Computed values

compound & space group & theory & remark & heat of formation [eV/atom] \\
\hline
TiNb5W2C4 & Pm & DFT (PBEsol) & - & -0.50 \\
AgAlSb4O12 & P2/m & DFT (PBE) & doubtful: it includes the strain energy of another functional's geometry & -1.28 \\
La2Ni4Zn3Ge3 & P6/mmm & DFT (PBE) & doubtful: it includes the strain energy of another functional's geometry & -0.41 \\
ordered ZnS0.5Se0.5 & Cm & MACE-MPA-0 (machine-learned potential) & - & -0.76 \\
RbSrAu10 & P6/mmm & DFT-LDA & - & -0.31 \\
Ni3Zn2Ga & P4/mmm & DFT-LDA & doubtful: it includes the strain energy of another functional's geometry & -0.29 \\
CoNiRu & Imm2 & DFT (PBEsol) & - & 0.12 \\
In3AlGaAs5 & Cm & r2SCAN+D3(BJ)-ATM & doubtful: it includes the strain energy of another functional's geometry & -0.42 \\